Calculated properties

Within GGA-PBEsol, HfMoN₂ in P3̄m1 (remark: doubtful) is found to have a density of states within about 0.2 eV of the Fermi level of 0.257 states/eV per atom. Within GGA-PBE, Al2AsSb in R3m is found to have a theoretical smallest direct gap of 0.518 eV. Within GGA-PBEsol, TiCoCuAl in P4mm is found to have a bulk modulus of 160 GPa. Within GGA-PBE, Zr₄TiN₅ in C2/m (+3% biaxial (001) strain at constant perpendicular cell length) is found to have a mean distance to the nearest neighbour of 2.246 Å, a shortest distance from Ti to its first shell of neighbours of 2.240 Å and a longest distance from Ti to its first shell of neighbours of 2.297 Å. vanadium aluminum carbide MAX phase (under an applied pressure of 3 GPa) was studied in GGA-PBEsol, where its density of states within about 0.2 eV of the Fermi level equals 0.534 states/eV per atom. Within r²SCAN+rVV10, a two-dimensional structure of GeSb₂Se₄ (remark: doubtful) is found to have an ionization potential of 4.98 eV. Mg₃Zn₅O₈ in P3m1 was studied in HSE06@PBE, where its theoretical band gap equals 2.92 eV. Within rev-vdW-DF2, PBr₃ (phosphorus tribromide) in P6₃ ((0001) in-plane biaxial strain of +1%) is found to have a volume of 32.6 Å³ per atom.